{"formula": "Bi2MnZr6", "sg": "P-62m", "case": "face: (0 0 1)", "xc": "a learned potential, on slabs that it relaxed and DFT didn't", "mean surface energy of the equilibrium shape, from slabs that a learned potential relaxed and DFT didn't [J/m²]": 1.56, "share of the equilibrium shape on its main form of face, from slabs that a learned potential relaxed and DFT didn't [%]": 37, "flatness of the equilibrium shape, from slabs that a learned potential relaxed and DFT didn't": 1, "elongation of the equilibrium shape, from slabs that a learned potential relaxed and DFT didn't": 1.16, "sphericity of the equilibrium shape, from slabs that a learned potential relaxed and DFT didn't": 0.96, "share of the equilibrium shape on {001}, from slabs that a learned potential relaxed and DFT didn't [%]": 2}
{"formula": "InCuSc2", "sg": "Fm-3m", "case": "face: (1 0 0)", "xc": "a learned potential, on slabs that it relaxed and DFT didn't", "mean surface energy of the equilibrium shape, from slabs that a learned potential relaxed and DFT didn't [J/m²]": 1.46, "share of the equilibrium shape on its main form of face, from slabs that a learned potential relaxed and DFT didn't [%]": 54, "flatness of the equilibrium shape, from slabs that a learned potential relaxed and DFT didn't": 1, "elongation of the equilibrium shape, from slabs that a learned potential relaxed and DFT didn't": 1, "sphericity of the equilibrium shape, from slabs that a learned potential relaxed and DFT didn't": 0.96, "share of the equilibrium shape on {100}, from slabs that a learned potential relaxed and DFT didn't [%]": 1}
{"formula": "Ti29O14N21", "sg": "R-3", "xc": "a learned potential, on slabs that it relaxed and DFT didn't", "mean surface energy of the equilibrium shape, from slabs that a learned potential relaxed and DFT didn't [J/m²]": 1.21, "share of the equilibrium shape on its main form of face, from slabs that a learned potential relaxed and DFT didn't [%]": 43, "flatness of the equilibrium shape, from slabs that a learned potential relaxed and DFT didn't": 2.31, "elongation of the equilibrium shape, from slabs that a learned potential relaxed and DFT didn't": 1, "sphericity of the equilibrium shape, from slabs that a learned potential relaxed and DFT didn't": 0.78}
{"formula": "Sc2B2Bi", "sg": "P-6m2", "xc": "a learned potential, on slabs that it relaxed and DFT didn't", "mean surface energy of the equilibrium shape, from slabs that a learned potential relaxed and DFT didn't [J/m²]": 1.29, "share of the equilibrium shape on its main form of face, from slabs that a learned potential relaxed and DFT didn't [%]": 32, "flatness of the equilibrium shape, from slabs that a learned potential relaxed and DFT didn't": 1.41, "elongation of the equilibrium shape, from slabs that a learned potential relaxed and DFT didn't": 1, "sphericity of the equilibrium shape, from slabs that a learned potential relaxed and DFT didn't": 0.95}
{"formula": "scheelite-type LuVO4", "sg": "I41/a", "xc": "a learned potential, on slabs that it relaxed and DFT didn't", "mean surface energy of the equilibrium shape, from slabs that a learned potential relaxed and DFT didn't [J/m²]": 1.15, "share of the equilibrium shape on its main form of face, from slabs that a learned potential relaxed and DFT didn't [%]": 23, "flatness of the equilibrium shape, from slabs that a learned potential relaxed and DFT didn't": 1.2, "elongation of the equilibrium shape, from slabs that a learned potential relaxed and DFT didn't": 1, "sphericity of the equilibrium shape, from slabs that a learned potential relaxed and DFT didn't": 0.95}
{"formula": "MgBi2O4", "sg": "P42/mbc", "xc": "a learned potential, on slabs that it relaxed and DFT didn't", "mean surface energy of the equilibrium shape, from slabs that a learned potential relaxed and DFT didn't [J/m²]": 0.62, "share of the equilibrium shape on its main form of face, from slabs that a learned potential relaxed and DFT didn't [%]": 61, "flatness of the equilibrium shape, from slabs that a learned potential relaxed and DFT didn't": 1, "elongation of the equilibrium shape, from slabs that a learned potential relaxed and DFT didn't": 1.62, "sphericity of the equilibrium shape, from slabs that a learned potential relaxed and DFT didn't": 0.88}